Calculated properties

| Compound | System | Theory | Remark | ¹¹⁵In NMR quadrupolar coupling parameter C_Q [MHz] | Asymmetry ηQ of the quadrupole coupling tensor |
|---|---|---|---|---|---|
| amorphous InGaZnO4 with a low mass density of 5.53 g cm⁻³ | In atom (bonded to 5 O; 3.73 Å from the defect) at interstitial H (charge -1; as H on metal; nearest metals Zn at 1.6 Å, In at 2.0 Å, Zn at 3.2 Å, Zn at 3.3 Å and In at 3.7 Å) | r2SCAN | such values missed their lab check, which had only other elements; a learned potential made the glass; usually not the lowest form at this charge | 170 | 0.27 |